Calculated properties

crystal & symmetry & system & method & remark & surface energy [J/m²] \\
\hline
Cd8Te7S & F-43m & (210) surface & r2SCAN meta-GGA & - & 0.5 \\
B2 FeCo & Pm-3m & (100) surface & RPBE & - & 2.3 \\
Ni5(PO4)4 & P-1 & (1-10) surface & r2SCAN meta-GGA & - & 0.4 \\
LaSiO$_{3}$F & P$\bar{6}$2c, #190 & (10$\bar{1}$0) surface plane & r2SCAN meta-GGA & - & 0.9 \\
MgZnSn & F-43m & (210) surface & r2SCAN meta-GGA & - & 0.8 \\
Li$_{2}$In$_{2}$SiS$_{6}$ & Cc, #9 & (110) surface plane & r2SCAN meta-GGA & - & 0.4 \\
TiMoN$_{2}$ & P6$_{3}$/mmc, #194 & (10$\bar{1}$1) surface plane & r2SCAN meta-GGA & - & 2.3 \\
RhZn$_{8}$Si$_{7}$Sb$_{16}$ & I$\bar{4}$, #82 & (100) surface plane & r2SCAN meta-GGA & - & 0.6 \\
Rb$_{3}$InSb$_{2}$ & Ibam, #72 & (121) surface plane & r2SCAN+rVV10 & perhaps lowered by a distortion & 0.3 \\
ErPdTl & P-62m & (10-10) surface & r2SCAN meta-GGA & - & 1.2 \\
GdMnB4 & Pbam & (110) surface & r2SCAN meta-GGA & - & 2.8 \\
BaZn$_{11}$ & I4$_{1}$/amd, #141 & (211) surface plane & r2SCAN meta-GGA & - & 1.0 \\
CdZn$_{2}$O$_{3}$ & Cmc2$_{1}$, #36 & (310) surface plane & r2SCAN meta-GGA & - & 1.0 \\
CdInF$_{5}$ & C2/c, #15 & (10$\bar{2}$) surface plane & r2SCAN meta-GGA & - & 0.5 \\
Zr4CoCu & I422 & (111) surface & r2SCAN meta-GGA & - & 1.9 \\
SbTe$_{2}$ & P$\bar{3}$m1, #164 & (11$\bar{2}$0) surface plane & rev-vdW-DF2 & - & 0.4 \\
Pb$_{8}$In$_{15}$GaO$_{40}$ & Cm, #8 & (021) surface plane & r2SCAN meta-GGA & - & 0.8 \\
AgZn2AlTe4 & I-42m & (001) surface & r2SCAN+rVV10 & - & 0.5 \\
Ag13Ga5 & Pm & (201) surface & r2SCAN meta-GGA & - & 0.9 \\
Cu5Ge & R32 & (01-12) surface & r2SCAN+rVV10 & - & 1.7 \\
Sc3TaN4 & P63/mmc & (10-12) surface & r2SCAN+rVV10 & - & 2.7 \\
Y2Ni21B6 & Fm-3m & (111) surface & r2SCAN meta-GGA & - & 2.1 \\
GdGa3 & P63/mmc & (20-21) surface & r2SCAN meta-GGA & - & 1.1 \\
Hf$_{3}$ZrN$_{2}$ & Pm, #6 & (201) surface plane & r2SCAN meta-GGA & - & 2.3 \\